{"compound": "Sr2H4SeS3", "space_group": "Cm, No. 8", "system": "-3% uniaxial strain along [001]", "method": "PBE0", "calculated smallest valence-to-conduction band gap at the same k-point [eV]": 5.215}
{"compound": "Mo3SnS7Te", "space_group": "P3m1, No. 156", "system": "+1% uniaxial strain along [1-100]", "method": "r²SCAN+D3(BJ)", "cell parameter a [Å]": 3.340, "unit cell dimension c [Å]": 24.93, "D_calc [g/cm³]": 5.264, "average distance from each atom to its closest neighbor [Å]": 2.477, "shortest Te nearest-neighbour distance [Å]": 2.702, "distance from Te to its farthest first-shell neighbor [Å]": 2.710}
{"compound": "AuB", "space_group": "P4/nmm, No. 129", "system": "on the lattice of IrB", "method": "DFT-PBEsol", "calculated E_gap [eV]": 0.00}
{"compound": "ScYPt2", "space_group": "P4/mmm, No. 123", "method": "HSEsol+SOC", "mean atomic volume [Å3/atom]": 18.9}
{"compound": "TiNbRu3Ga", "space_group": "Amm2", "system": "+1.5% uniaxial strain along [001]", "method": "HSEsol", "density of states within about 0.2 eV of the Fermi energy [states/eV per atom]": 0.109, "ΔE vs. the undeformed cell [meV atom⁻¹]": 3.302, "axial stress under uniaxial loading (tensile positive) [GPa]": 4.961}
{"compound": "BaCaSn", "space_group": "P4/nmm, No. 129", "method": "DFT-PBEsol", "enthalpy of formation [eV atom⁻¹]": -0.71}
{"compound": "SrMnF6", "space_group": "R-3m, No. 166", "method": "PBEsol+SOC", "maximum local spin moment [μ_B]": 2.676, "largest magnitude of the atomic orbital moment μ_L [μ_B]": 0.021}
{"compound": "Ba2OPo", "space_group": "P4/nmm, No. 129", "method": "DFT-HSE06", "bulk modulus K [GPa]": 35}
{"compound": "TiNbCu2Si4", "space_group": "P4mm, No. 99", "method": "DFT-PBEsol", "lowest zone-centre optic mode frequency (negative when imaginary) [1/cm]": 143.3, "phonon-limited basal-plane resistivity at 300 K [μΩ cm]": 14.23, "e-ph resistivity at 300 K (I ∥ c) [μΩ cm]": 61.07, "dimensionless electron–phonon coupling λ_el-ph": 0.142, "electron mean free path (EMFP) at 300 K [nm]": 17.35}
{"compound": "Cs2NaInBr4", "space_group": "P2/m, No. 10", "method": "AM05", "electron effective mass [m0]": 0.61}
{"compound": "BaSrCuAg", "space_group": "F-43m", "method": "DFT-r2SCAN", "dimensionless electron–phonon coupling λ_el-ph": 0.499, "electron mean free path (EMFP) at 300 K [nm]": 4.952}
{"compound": "A15 V3Ir", "system": "-1.5% uniaxial strain along [001]", "method": "r²SCAN+SOC", "calculated E_gap [eV]": 0.00, "measured": "unstrained V3Ir (A15, Pm-3n): band gap = 0 eV (a metal, no gap)"}
{"compound": "SrAg2Se2", "space_group": "I4/mmm", "method": "DFT-PBEsol", "electron effective mass [m0]": 0.08}
{"compound": "Ge6Se2Te3S", "space_group": "C2, No. 5", "method": "sX-LDA", "calculated E_gap [eV]": 0.28}
{"compound": "WCuAl4", "space_group": "P4/mmm, No. 123", "method": "r²SCAN+SOC", "density of states within about 0.2 eV of the Fermi energy [states/eV per atom]": 0.420}
{"compound": "Ba2MgSb2", "space_group": "Cmc21, No. 36", "method": "PET-MAD-S 1.6 (machine-learned potential)", "enthalpy of formation [eV atom⁻¹]": -1.19}
{"compound": "V3Mo2", "space_group": "R-3m, No. 166", "method": "SevenNet-0 (machine-learned potential)", "enthalpy of formation [eV atom⁻¹]": -0.13}
{"compound": "CuIn2PSe2", "space_group": "I-4m2, No. 119", "system": "at 2 GPa", "method": "WC", "lowest zone-centre optic mode frequency (negative when imaginary) [1/cm]": 37.53}
{"compound": "RbKCaH4", "space_group": "I4mm, No. 107", "method": "HISS+SOC", "calculated smallest valence-to-conduction band gap at the same k-point [eV]": 5.034}
{"compound": "MgNbVO2F8", "space_group": "Cm, No. 8", "method": "DFT (LDA)", "enthalpy of formation [eV atom⁻¹]": -3.14}
{"compound": "HfIrGa", "space_group": "F-43m, No. 216", "method": "vdW-DF2", "remark": "without LO-TO splitting", "ω_max(Γ) [1/cm]": 142}
{"compound": "HgPtCl6", "space_group": "C2/m, No. 12", "method": "rVV10", "electron effective mass [m0]": 1.24}
{"compound": "BSi2P", "space_group": "I-42d, No. 122", "method": "DFT-r2SCAN", "hole effective mass (harmonic mean over directions) [m0]": 0.285}
{"compound": "Nb3W2Mo", "space_group": "Amm2, No. 38", "method": "PBEsol+DMFT", "largest persistent d-electron local moment in the paramagnet [μ_B]": 0.043, "highest instantaneous on-site magnetic moment of the d electrons [μ_B]": 1.746, "mass enhancement m*/m": 1.065}
{"compound": "Ruddlesden–Popper K2SrTa2O7", "system": "at 12 GPa", "method": "DFT-r2SCAN", "cell parameter a [Å]": 3.897, "unit cell dimension c [Å]": 20.82, "D_calc [g/cm³]": 6.720, "average distance from each atom to its closest neighbor [Å]": 2.076, "shortest K nearest-neighbour distance [Å]": 2.478, "distance from K to its farthest first-shell neighbor [Å]": 2.906, "measured": "K2SrTa2O7 (Ruddlesden-Popper type, I4/mmm) at ambient pressure: a = 3.977, c = 21.706 Å"}
{"compound": "ZrTi2Co6Sn3", "space_group": "Immm", "method": "r²SCAN+rVV10", "remark": "doubtful: it includes the strain energy of another functional's geometry", "enthalpy of formation [eV atom⁻¹]": -0.42}
{"compound": "Sn3GeO8", "space_group": "Pmmm, No. 47", "method": "DFT-r2SCAN", "remark": "without LO-TO splitting", "ω_max(Γ) [1/cm]": 824}
{"compound": "PtAu2Zn3", "space_group": "P4/mmm, No. 123", "method": "DFT-HSE06", "remark": "without LO-TO splitting", "ω_max(Γ) [1/cm]": 188}
{"compound": "K2Ba2BiSb", "space_group": "P-4m2, No. 115", "method": "DSH", "calculated E_gap [eV]": 1.88}
{"compound": "Zn2ScPd2", "space_group": "C2/m, No. 12", "method": "MACE-MPA-0 (machine-learned potential)", "bulk modulus K [GPa]": 86}
{"compound": "La2AuNi2", "space_group": "Immm, No. 71", "method": "DFT-PBEsol", "enthalpy of formation [eV atom⁻¹]": -0.47}
{"compound": "Rb4HgP2", "space_group": "R-3m", "method": "HISS", "electron effective mass [m0]": 0.30}